First-principles data

Compound  Space group  Case  Functional  Remark  Equilibrium Ea for Hf-vacancy-assisted diffusion from the ground-state site, Hf-rich [eV]  Q (V_Hf mechanism, equilibrium, B-rich, from the most stable site) [eV]
hafnium diboride  P6/mmm, #191  Mn in solid solution, chemical-potential range limited by precipitation of the pure elements or by vacancies forming spontaneously, without other compounds as competing phases  optB86b-vdW on r²SCAN geometries  the same calculation in r2SCAN missed its lab check; may not be converged with the cell's size; this route is in doubt  10.01  6.89